Simulation summary

monoclinic BaIr4S8 (C2/m) | r2SCAN+SOC (remark: The undoped crystal's own electrons and holes change the coefficient by 10 μV/K or more up to 10¹⁹ per cm³ at 900 K, and the second set's often at heavier doping and lower temperature too. Those values hang on the gap, and on giving electrons and holes the same relaxation time. r2SCAN usually makes a gap too narrow. HSE06 gives these bands a gap of 1.61 eV) | n_i at 600 K: 1.8e+16 cm^-3 | n_i at 900 K: 1.1e+18 cm^-3